Calculated properties

According to DFT (LDA), a neutral Te-on-Se antisite (next to 1 Bi and 2 Sb) in a sheet of Bi2Sb2Se3Te3 (20-atom cell) (remark: doubtful) has an electron affinity χ of 5.07 eV.
According to DFT-r2SCAN, a neutral zinc vacancy defect (VZn) (site 1 of 2) in BeZn₂S₃ (P3m1, No. 156) (periodic cell with 24 atoms) has an average outward breathing displacement of the defect's nearest neighbours of -0.084 Å and a maximum host-atom displacement of 0.120 Å.
At the revPBE level, neutral lithium at an interstitial site (Liᵢ) in AlF₃ (aluminium trifluoride) (Pm3̄m, No. 221) (supercell size: 32 atoms, chemical potential limit: F-rich) (remark: doubtful: it includes the strain energy of another functional's geometry) shows an E_form of 2.69 eV.
According to DFT-PBE, substitutional phosphorus on the nitrogen site (PN) in cubic zirconium(III) nitride (1 of 16 replaced) (remark: doubtful: it includes the strain energy of another functional's geometry) has an energy of substitution of 3.04 eV.
At the MACE-MPA-0 (machine-learned potential) level, Ir₂PdNiSi₃Ge (Pm, No. 6) shows an average volume per atom of 14.4 Å3/atom.
According to DFT-r2SCAN, Cd₃STe₂ (P31m, No. 157) has a heat of formation of -0.61 eV/atom.
At the DFT (LDA) level, the WC-type niobium(III) nitride (112̄0) surface (4.4 Å thin film) (remark: doubtful: it includes the strain energy of another functional's geometry) shows a surface energy γ of 3.37 J/m².
According to DFT-PBEsol, the β-mercury(II) sulfide (110) surface (F4̄3m, No. 216) (8.4 Å thin film) has a mean distance to the closest neighbouring atom of 2.480 Å, a film thickness (nucleus to nucleus) of 6.614 Å and a minimum nearest-neighbour distance of 2.477 Å.
According to HSEsol, the 4H-germanium (0001) surface (d_slab = 6.7 Å, hydrogen termination) has a calculated smallest valence-to-conduction band gap at the same k-point of 1.218 eV.
According to PET-OMat-S (machine-learned potential), Ni₆Al₅In₄ (R3, No. 146) has a compression modulus of 112 GPa.
At the DFT-PBE level, Hf₂SnGeO₈ (I4̄m2, No. 119) shows an effective mass of electrons of 0.43 m₀.
According to TPSS, substitutional indium on the germanium site (InGe) (site 1 of 2) in HfGe₂SiO₈ (Pmmm, No. 47) (1 of 6 replaced) has a calculated largest energy gap near the Fermi level of 1.772 eV and a calculated electronic gap between occupied and empty levels of 0.000 eV.